DD-PBE0 on HSE06 geometries predicts that a pair made of substitutional N on the O site and substitutional Hf on the Al site in α-Al2O3 (charge -1, spin 1/2, about C1 symmetry, nucleus: O with 3 Al at 1.79 to 1.99 Å and 1 Hf at 2.08 Å, 2.08 Å from the atom with the most spin) (remark: the sign means little, as η is near 1) has a quadrupolar coupling constant χ of oxygen-17 of -2.44 MHz.

r2SCAN on HSE06 geometries predicts that substitutional Pd on the Hf site in monoclinic HfO2 (charge -1, spin 1/2, about C1 symmetry, nucleus: O with 2 Hf at 1.99 to 2.06 Å and 1 Pd at 2.22 Å, 2.22 Å from the atom with the most spin) has a quadrupolar coupling constant χ of oxygen-17 of -2.94 MHz and a net unpaired spin inside the atomic Voronoi polyhedron of 0.135 electrons.

DD-PBE0 on HSE06 geometries predicts that a pair made of an O interstitial and substitutional Ti on the Zr site in m-ZrO2 (charge -1, spin 1/2, about C1 symmetry, nucleus: O with 3 Zr at 2.05 to 2.18 Å, 2.53 Å from the atom with the most spin) (remark: this charge is never the stable one; the sign means little, as η is near 1) has a quadrupolar coupling constant χ of oxygen-17 of -0.88 MHz.